Calculated properties

With HSE06, we obtain for the point defect Mn_Ti in anatase (TiO₂) (total magnetic moment 4 μB for q = -1 and 5 μB for q = -2) (remark: such energies were too low in their lab check) a vertical electron photoionization energy of the defect in charge state -2 of 1.80 eV.
With CCSD(T)//ωB97X-D3(BJ), we obtain for the gas-phase ligand exchange Si(CH3)3(OCH3) + Al(CH3)3 → Si(CH3)4 + Al(CH3O)(CH3)2 (remark: not checked against measurements) a molar reaction enthalpy Δ_rH at T = 298 K of -38.1 kJ mol⁻¹.
With HSE06//r²SCAN+rVV10, we obtain for the reaction OH(surface) + 1/2 F2(g) → F(surface) + 1/2 O2(g) + 1/2 H2(g) on α-quartz SiO2(10-10) with 7.6 vicinal silanols per nm², after replacing 0.8 OH per nm² by F (1.31 nm² cell) (remark: not checked against measurements) an integral reaction energy at this coverage, averaged from zero coverage of -0.46 eV.
With r²SCAN ΔSCF on r²SCAN+rVV10 geometries, we obtain for a surface Ru atom (bonded to O and 9 Ru, and to Zn of the adsorbate; 1.2 Å below the adsorbate-free surface's top heavy atom) beside intact adsorbed ZnEt2 on Ru(0001) slab with an ordered (2×2) overlayer of O adatoms in threefold hcp positions (¼ monolayer) (surface coverage 0.57 nm⁻²) (remark: its lab check passed, but had no case like this; at best metastable, as a reacted form is lower) an E_B(Ru 3d5/2) (E_F = 0, calibrated to one experimental line) of 279.99 eV, a Ru 3d5/2 core-level shift with respect to the substrate line of -0.01 eV, an initial-state contribution to the Ru 3d5/2 core-level shift relative to the substrate peak of 0.06 eV and a final-state contribution to the Ru 3d5/2 core-level shift relative to the substrate peak of -0.07 eV.
Calculations on an In atom (bonded to 5 O; 3.63 Å from the defect) at interstitial H (charge -1; as H on metal; nearest metals In at 1.8 Å, In at 2.3 Å, In at 2.5 Å, In at 3.1 Å and In at 3.1 Å) in amorphous In-Zn oxide (In:Zn = 5:1) with r2SCAN (remark: not checked against measurements; a learned potential made the glass; usually not the lowest form at this charge; includes a lasting rearrangement of the glass; without the cell's charged background, about 0.2 eV higher per unit of positive charge; with the core hole its sign may differ) yield an In 1s XPS binding energy shift (initial-state approximation) referenced to the mean of all In sites in the defect-free film of 0.43 eV and a change in the atom's initial-state In 1s binding energy on introducing the defect of 0.09 eV.
With optB88-vdW//rev-vdW-DF2, we obtain for Al(CH₂CHCH₂)(C₂H₅) adsorbed on the Al-terminated NiAl(100) surface (remark: the same calculation in rev-vdW-DF2 missed its lab check; some starts fell apart, so it may be short-lived) a reaction energy of formation from solid aluminum, gaseous CH₄ and gaseous H₂ of 2.04 eV.
With HSE06-D3(BJ)//r²SCAN+rVV10 with a CCSD(T) cluster correction, we obtain for the etch step (*N)3Si(OH) + H2O(g) + H2O(g) → (*N)2Si(OH)2 + *NH + H2O(g) (H2O breaking the Si-N back bond, with a second H2O as the proton's relay) on NH₂/NH-terminated β-Si₃N₄(101̄0) (4.5 NH₂/nm², 4.5 NH/nm²) (lateral cell size: 1.32 nm²) (remark: r2SCAN+rVV10 missed its lab check on barriers) a ΔE‡ relative to the adsorbed reactants of 2.94 eV, a transition-state energy relative to the separated reactants of 1.75 eV and a backward activation energy E_a,b (adsorbed products as reference) of 1.68 eV.
Calculations on a bilayer of GaSe-type Ga2SSe (S-Ga-Ga-Se from the bottom) on ZrS2 in AbC AbbA stacking (sites lettered from the bottom, anions in capitals, strained to a common lattice) with r²SCAN+rVV10 (remark: not checked against measurements) yield an E_VBM relative to the top-surface vacuum level, at k = Γ + 0.17(K − Γ) of -6.037 eV, a wavefunction weight on layer 1 from the bottom at the valence band edge E_v of 12 %, a wavefunction weight on layer 2 from the bottom at the valence band edge E_v of 88 %, a CB edge position (M point) vs. top vacuum level of -5.061 eV, a wavefunction weight on layer 1 from the bottom at the conduction band edge E_c of 99 % and a wavefunction weight on layer 2 from the bottom at the conduction band edge E_c of 1 %.